DFT results

Au2In3Mg3 (P-62m, hexagonal)
functional: DFT-r2SCAN
zz component of the Mg electric-field-gradient tensor in its principal axis system: 1.24 ×10²¹ V/m²
magnesium electric field gradient (EFG) asymmetry parameter: 0.42
absolute value of the nuclear quadrupole coupling constant of magnesium: 5.96 MHz
highest NQR transition frequency for Mg: 1.73 MHz
zz component of the In electric-field-gradient tensor in its principal axis system: 5.22 ×10²¹ V/m²
indium electric field gradient (EFG) asymmetry parameter: 1

Mg3RuZn8 (P3m1, trigonal)
functional: DFT-r2SCAN
zz component of the Ru electric-field-gradient tensor in its principal axis system: 2.43 ×10²¹ V/m²
ruthenium electric field gradient (EFG) asymmetry parameter: 0.00
absolute value of the nuclear quadrupole coupling constant of ruthenium: 27.0 MHz
highest NQR transition frequency for Ru: 8.11 MHz

Ce2O4SeSi (Pbcm, orthorhombic)
functional: r2SCAN+U
zz component of the Si electric-field-gradient tensor in its principal axis system: 2.12 ×10²¹ V/m²
silicon electric field gradient (EFG) asymmetry parameter: 0.13
zz component of the Se electric-field-gradient tensor in its principal axis system: 2.34 ×10²¹ V/m²
selenium electric field gradient (EFG) asymmetry parameter: 0.72

YMg3Ni7Rh (R3m)
functional: DFT-r2SCAN
zz component of the Y electric-field-gradient tensor in its principal axis system: 0.72 ×10²¹ V/m²
yttrium electric field gradient (EFG) asymmetry parameter: 0.00
zz component of the Rh electric-field-gradient tensor in its principal axis system: -9.83 ×10²¹ V/m²
rhodium electric field gradient (EFG) asymmetry parameter: 0.00

CuLa2Pt2 (C2/m, monoclinic)
functional: DFT-r2SCAN
zz component of the Cu electric-field-gradient tensor in its principal axis system: 6.87 ×10²¹ V/m²
copper electric field gradient (EFG) asymmetry parameter: 0.15
absolute value of the nuclear quadrupole coupling constant of copper: 36.6 MHz
highest NQR transition frequency for Cu: 18.3 MHz

Cs2Ge3I8 (C2/m, monoclinic)
functional: r2SCAN+rVV10
zz component of the Cs electric-field-gradient tensor in its principal axis system: -7.43 ×10²¹ V/m²
cesium electric field gradient (EFG) asymmetry parameter: 0.10
absolute value of the nuclear quadrupole coupling constant of cesium: 0.616 MHz
highest NQR transition frequency for Cs: 0.132 MHz

Ga6LaMg2 (Immm, orthorhombic)
functional: DFT-r2SCAN
zz component of the La electric-field-gradient tensor in its principal axis system: 11.9 ×10²¹ V/m²
lanthanum electric field gradient (EFG) asymmetry parameter: 0.35
absolute value of the nuclear quadrupole coupling constant of lanthanum: 59.1 MHz
highest NQR transition frequency for La: 12.5 MHz
zz component of the Mg electric-field-gradient tensor in its principal axis system: -0.78 ×10²¹ V/m²
magnesium electric field gradient (EFG) asymmetry parameter: 0.58

In2IrO6 (Pnnm, orthorhombic)
functional: DFT-r2SCAN
zz component of the In electric-field-gradient tensor in its principal axis system: 3.85 ×10²¹ V/m²
indium electric field gradient (EFG) asymmetry parameter: 0.32
absolute value of the nuclear quadrupole coupling constant of indium: 71.9 MHz
highest NQR transition frequency for In: 11.9 MHz

Mg2Pd8Zr (C2/m, monoclinic)
functional: DFT-r2SCAN
zz component of the Mg electric-field-gradient tensor in its principal axis system: -0.43 ×10²¹ V/m²
magnesium electric field gradient (EFG) asymmetry parameter: 0.55
absolute value of the nuclear quadrupole coupling constant of magnesium: 2.05 MHz
highest NQR transition frequency for Mg: 0.582 MHz
zz component of the Zr electric-field-gradient tensor in its principal axis system: 0.91 ×10²¹ V/m²
zirconium electric field gradient (EFG) asymmetry parameter: 0.94

GaPd12Sn3 (P4/mmm, tetragonal)
functional: DFT-r2SCAN
zz component of the Ga electric-field-gradient tensor in its principal axis system: 0.19 ×10²¹ V/m²
gallium electric field gradient (EFG) asymmetry parameter: 0.00
absolute value of the nuclear quadrupole coupling constant of gallium: 0.797 MHz
highest NQR transition frequency for Ga: 0.399 MHz

O6PdSr2Y (Fm-3m, cubic)
functional: DFT-r2SCAN
zz component of the Sr electric-field-gradient tensor in its principal axis system: 0.00 ×10²¹ V/m²
zz component of the Y electric-field-gradient tensor in its principal axis system: 0.00 ×10²¹ V/m²
zz component of the Pd electric-field-gradient tensor in its principal axis system: 0.00 ×10²¹ V/m²
zz component of the O electric-field-gradient tensor in its principal axis system: 8.93 ×10²¹ V/m²
oxygen electric field gradient (EFG) asymmetry parameter: 0.00
absolute value of the nuclear quadrupole coupling constant of oxygen: 5.53 MHz

CuOSbY (P4/nmm, tetragonal)
functional: DFT-r2SCAN
zz component of the Sb electric-field-gradient tensor in its principal axis system: -20.7 ×10²¹ V/m²
antimony electric field gradient (EFG) asymmetry parameter: 0.00
absolute value of the nuclear quadrupole coupling constant of antimony: 271 MHz
highest NQR transition frequency for Sb: 81.3 MHz
zz component of the O electric-field-gradient tensor in its principal axis system: 1.08 ×10²¹ V/m²
oxygen electric field gradient (EFG) asymmetry parameter: 0.00

Mn2TiV6 (C2/m, monoclinic)
functional: DFT-r2SCAN
zz component of the Ti electric-field-gradient tensor in its principal axis system: 2.00 ×10²¹ V/m²
titanium electric field gradient (EFG) asymmetry parameter: 0.47
absolute value of the nuclear quadrupole coupling constant of titanium: 12.0 MHz
highest NQR transition frequency for Ti: 2.51 MHz
zz component of the Mn electric-field-gradient tensor in its principal axis system: -1.03 ×10²¹ V/m²
manganese electric field gradient (EFG) asymmetry parameter: 0.66

MoO3 (Pnma)
functional: DFT-r2SCAN
zz component of the Mo electric-field-gradient tensor in its principal axis system: -9.05 ×10²¹ V/m²
molybdenum electric field gradient (EFG) asymmetry parameter: 0.81
absolute value of the nuclear quadrupole coupling constant of molybdenum: 4.81 MHz
highest NQR transition frequency for Mo: 1.31 MHz

Ca3Ga3Ge3O14 (P321, trigonal)
functional: DFT-r2SCAN
zz component of the Ca electric-field-gradient tensor in its principal axis system: -2.74 ×10²¹ V/m²
calcium electric field gradient (EFG) asymmetry parameter: 0.10
absolute value of the nuclear quadrupole coupling constant of calcium: 2.70 MHz
highest NQR transition frequency for Ca: 0.578 MHz
zz component of the Ga electric-field-gradient tensor in its principal axis system: -6.76 ×10²¹ V/m²
gallium electric field gradient (EFG) asymmetry parameter: 0.48

Li3Mg2O6Pu (C2/m, monoclinic)
functional: r2SCAN+U
zz component of the Mg electric-field-gradient tensor in its principal axis system: 0.38 ×10²¹ V/m²
magnesium electric field gradient (EFG) asymmetry parameter: 0.74
absolute value of the nuclear quadrupole coupling constant of magnesium: 1.83 MHz
highest NQR transition frequency for Mg: 0.505 MHz